DFT results

With r2SCAN, we obtain for a Zn atom (bonded to 4 O; 3.79 Å from the defect) at an O vacancy holding one H (charge -1; as H on metal; the missing O was bonded to 3 Ga; nearest metals Ga at 1.9 Å, Ga at 2.4 Å, Ga at 2.5 Å, Ga at 2.7 Å and Zn at 3.4 Å) in a-InGaZnO4 obtained at a quenching rate of 3 K ps⁻¹ (remark: not checked against measurements; a learned potential made the glass; it may ionize in a larger cell; metals trap two of the electrons, and in HSE06 such forms are almost never as stable as charge +1; without the cell's charged background, about 0.2 eV higher per unit of positive charge; with the core hole its sign may differ) an initial-state Zn 1s core-level binding energy shift relative to the Zn average in the defect-free film of -0.10 eV and a defect-induced initial-state shift in the Zn 1s binding energy of the same atom of 0.09 eV.